DFT results

Q: What does r2SCAN meta-GGA give for Sm2OSeF2 (P63/m)?
A: The centre wavenumber of the strongest Raman band is 155 1/cm, the integrated intensity of the strongest Raman line as a percentage of the total is 20, the scattering efficiency of the strongest Raman line is 74 ×10⁻⁹ per cm per sr, the total Raman scattering efficiency S is 370 ×10⁻⁹ per cm per sr and the mean ε$_{∞}$ is 4.45.

Task: estimate the r²SCAN+rVV10 and r²SCAN result for COS (R3m).
Answer: centre wavenumber of the strongest Raman band 109 1/cm, integrated intensity of the strongest Raman line as a percentage of the total 76, scattering efficiency of the strongest Raman line 710 ×10⁻⁹ per cm per sr, total Raman scattering efficiency S 930 ×10⁻⁹ per cm per sr and mean ε$_{∞}$ 2.53